Computed values

Task: estimate the r²SCAN result for LaScAgGa (F-43m).
Answer: elastic modulus c11 96.4 GPa, elastic modulus c12 53.5 GPa and elastic modulus c44 21.4 GPa

Task: estimate the r²SCAN+rVV10 result for Rb4LaY3Te8 (R-3m).
Answer: 5s-projected electron count per Te site in the occupied bands 1.7, band center ε_5s − E_VBM of occupied Te states -9.91 eV, 5p-projected electron count per Te site in the occupied bands 4.9 and band center ε_5p − E_VBM of occupied Te states -1.54 eV